Calculations on orthorhombic NaAlSTe (space group I2₁2₁2₁, #24) with DFT (PBEsol) yield a mass per unit volume of 3.260 g/cm³, a ⟨dNN⟩ of 2.493 Å, a unit-cell edge length a of 6.475 Å, a lattice parameter b of 6.900 Å, a c lattice constant of 9.561 Å and an average of the 4 shortest interatomic distances from the Na site of 2.968 Å.

Calculations on Li2CdSiS2Se2 (space group Pm) with r2SCAN meta-GGA yield a mass per unit volume of 3.531 g/cm³, a ⟨dNN⟩ of 2.298 Å, a unit-cell edge length a of 6.873 Å, a lattice parameter b of 7.940 Å, a c lattice constant of 6.880 Å and a conventional unit cell angle β of 109.5 deg.

Calculations on triclinic AlInGa₂PSb₃ (space group P1, #1) (P1 order with 50% unlike pairs) with DFT (PBEsol) yield a mass per unit volume of 5.045 g/cm³, a ⟨dNN⟩ of 2.540 Å, a unit-cell edge length a of 8.575 Å, a lattice parameter b of 8.592 Å and a c lattice constant of 11.32 Å.

With HSE06 hybrid DFT, we obtain for orthorhombic Sc₃YGaN₅ (space group Imm2, #44) a mass per unit volume of 5.181 g/cm³, a ⟨dNN⟩ of 2.211 Å, a unit-cell edge length a of 3.187 Å, a lattice parameter b of 4.605 Å, a c lattice constant of 15.88 Å and an average of the 6 shortest interatomic distances from the Y site of 2.335 Å.

With r2SCAN meta-GGA, we obtain for tetragonal Ta₇VAu₄ (space group I4mm, #107) a mass per unit volume of 16.81 g/cm³, a ⟨dNN⟩ of 2.804 Å, a unit-cell edge length a of 4.714 Å, a c lattice constant of 18.72 Å and an average of the 14 shortest interatomic distances from the V site of 3.008 Å.

Calculations on tetragonal Ti₂Fe₂Rh₂InAl (space group P4̄m2, #115) with DFT (PBEsol) yield a mass per unit volume of 8.487 g/cm³, a ⟨dNN⟩ of 2.580 Å, a unit-cell edge length a of 4.239 Å, a c lattice constant of 6.043 Å and an average of the 8 shortest interatomic distances from the In site of 2.645 Å.

Experimentally, Cr2AlC (P63/mmc) has a density of 5.24 g/cm³ (theoretical density from lattice parameters) and a = 2.86, c = 12.82 Å (H phase). Calculations on Cr2AlC MAX phase (space group P63/mmc) with r2SCAN meta-GGA yield a mass per unit volume of 5.450 g/cm³, a ⟨dNN⟩ of 2.124 Å, a unit-cell edge length a of 2.822 Å, a c lattice constant of 12.63 Å and an average of the 3 shortest interatomic distances from the Cr site of 1.949 Å.

With DFT (PBEsol), we obtain for orthorhombic TbRu₂GeC (space group Cmcm, #63) a mass per unit volume of 9.708 g/cm³, a ⟨dNN⟩ of 2.139 Å, a unit-cell edge length a of 3.843 Å, a lattice parameter b of 11.04 Å, a c lattice constant of 7.185 Å and an average of the 4 shortest interatomic distances from the Tb site of 2.681 Å.